Calculated properties

- MgS (P63mc, no. 186): LDA average electron effective mass 0.23 m_e
- LiGeNO (Pmmn, no. 59): PBEsol compression modulus 142 GPa
- Zr2Ir2Zn (P4/mbm): MACE-MPA-0 (machine-learned potential) (remark: without LO-TO splitting) highest phonon wavenumber at q = 0 (without LO–TO splitting) 184 cm^-1
- O (I4/mmm, no. 139), at a pressure of 4 GPa: r2SCAN+D3(BJ) electronic density of states near the Fermi level (within about 0.2 eV) 0.355 states/eV per atom, mean carrier speed at the Fermi energy 6.024 10⁵ m/s
- Ru2IrCo3Ni2 (Pmmm, no. 47), +1.5% equibiaxial strain in (001), other strain components zero: OFR2 electronic density of states near the Fermi level (within about 0.2 eV) 1.108 states/eV per atom, spin polarisation in the vicinity of the Fermi level -8.39 %, maximum atom-resolved spin moment 1.758 Bohr magnetons
- Ni7PdIn4 (P-6m2, no. 187): MACE-MPA-0 (machine-learned potential) lowest optical-branch frequency at the BZ center (negative for an imaginary mode) -61.02 cm^-1
- PdNiGe2 (P21/m), -1.2% uniaxial strain along [001]: HSE06 electronic density of states near the Fermi level (within about 0.2 eV) 0.249 states/eV per atom, elastic strain energy 0.651 meV/atom, uniaxial stress σ (positive in tension) -1.075 GPa
- V5S8 (C2/m), +1.5% biaxial strain in the (100) plane, other dimensions held: HSE06 total magnetic moment per atom 0.69 μ_B/atom
- MgBi2Te4 (R-3m, no. 166): rev-vdW-DF2 compression modulus 35 GPa
- Pb3Zn2S2Te3 (Imm2), on the lattice of Cd3Zn2S2Te3: HISS calculated smallest direct gap 0.607 eV
- TaNb3Co4P4 (Pm, no. 6): r2SCAN length of lattice vector a 6.101 Å, b 3.573 Å, cell parameter along the c axis 6.908 Å, mass per unit volume 9.033 g cm⁻³, nearest-neighbor distance averaged over all atoms 2.337 Å, conventional-cell β 90.03 deg
- P4SO6 (P21/c, no. 14), at a pressure of 3 GPa: r2SCAN+D3(BJ) calculated bandgap 3.00 eV
- PbMg5Se6 (C2/m): M06-SX calculated bandgap 2.59 eV
- PdPtSe2O6 (P-1, no. 2): PBEsol+DMFT largest local d moment surviving at long times in the paramagnet 0.000 Bohr magnetons, maximum instantaneous local moment of a d shell 0.799 Bohr magnetons
- InGaAl3Sb5 (Cm, no. 8): r2SCANh calculated smallest direct gap 1.509 eV
- Sn4TeS7 (P3m1, no. 156), (0001) plane strained biaxially by +1.5%: LDA average electron effective mass 0.34 m_e